cubic SrCo7F16 (space group No. 225)
functional: HSE06 hybrid DFT
remark: the magnetic order is undecided
magnetic moment: 0.12 μB per atom

BiCu2SbS4 (space group P21/c)
functional: r2SCAN+rVV10
magnetic moment: 0.00 μB per atom

rhombohedral LiTaN2 (space group No. 166)
functional: r2SCAN meta-GGA
magnetic moment: 0.00 μB per atom

PdSe (space group P42/mmc)
functional: r2SCAN meta-GGA
magnetic moment: 0.00 μB per atom